DFT results

hydroxylated (-111) face of monoclinic-phase HfO2 bearing 2.3 terminal and 2.3 bridging OH groups per square nanometer, surface Hf atom (bonded to 6 O, and to Br of the adsorbate; 1.5 Å below the adsorbate-free surface's top heavy atom; one of 2 alike) beside intact adsorbed SiBr4, coverage 0.76 per nm² by PBEsol ΔSCF on r²SCAN+rVV10 geometries (remark: its lab check passed, but had no case like this; partly dissociated, with a bond stretched by over 18%; its calibration, in a metal, may not carry over; at best metastable, as a reacted form is lower; less sure for a transition metal in a compound) => core-level Hf 4f7/2 binding energy (from the vacuum level of the adsorbate-free surface, calibrated to one measured line) 21.23 eV